Calculated properties

## monoclinic Li₃IBr₂ [Cc]
r2SCAN+rVV10 shifted to the HSE06 gap results
direct absorption edge (α = 1 μm⁻¹): 5.65 eV
theoretical onset energy in excess of the band gap Eg: 0.11 eV
direct absorption edge (α = 10 μm⁻¹): 6.32 eV
direct absorption coefficient at 589 nm: 0.00 per μm
ideal solar cell efficiency for a 0.5 μm thick absorber with direct absorption only: 0.0 %

## Sr12Sn4N3 [P4/mmm], 119Sn Mössbauer spectrum
DFT-r2SCAN results
mean isomer shift δ with respect to CaSnO₃ or SnO₂: 1.88 mm/s

## La6SbS5 [C2/m]
r2SCAN+rVV10 results
avg. Bader vol. (La): 23.0 Å^3
avg. Bader vol. (Sb): 39.9 Å^3
avg. Bader vol. (S): 28.7 Å^3

## orthorhombic Ag₄Te₂SeS₅ [Amm2]
r2SCAN+rVV10 results
worst-axis resistivity scaling figure of merit ρ0 × λ: 246 ×10⁻¹⁶ Ω m²

## KCuFeSe2 [I-4m2]
DFT-r2SCAN results
electron effective mass m*: 1.30 mₑ

## Cs4TlPb3F12 [Im-3m]
DFT-r2SCAN results
interband contribution to ε2 at 3 eV: 0.05
interband contribution to ε2 at 5 eV: 3.4

## hexagonal SrPd₃Be₂ [P6/mmm]
DFT-r2SCAN results
ħω_p: 5.11 eV
rms band velocity at the Fermi level: 7.44 ×10⁵ m/s
λ × ρ0: 15.0 ×10⁻¹⁶ Ω m²
minimum plasma energy ħω_p: 3.76 eV
maximum plasma energy ħω_p: 7.08 eV
product of bulk resistivity and mean free path (ρ0λ) along the optimal axis: 8.55 ×10⁻¹⁶ Ω m²

## monoclinic Sr₂BiRhO₆ [C2/m]
DFT-r2SCAN results
Eg (r2SCAN, no SOC): 0.14 eV